Computed values

| compound | space group | case | theory | result |
|---|---|---|---|---|
| hexagonal InN | - | (10$\bar{1}$0) surface plane, 12.3 Å thick film | SCAN | valence band maximum below the vacuum level 5.3 eV |
| Mg$_6$Ga$_5$N | R$\bar{3}$c | - | hybrid DFT (HSE06) | average DOS within approximately ±0.4 eV of the Fermi level 0.240 states/eV per atom |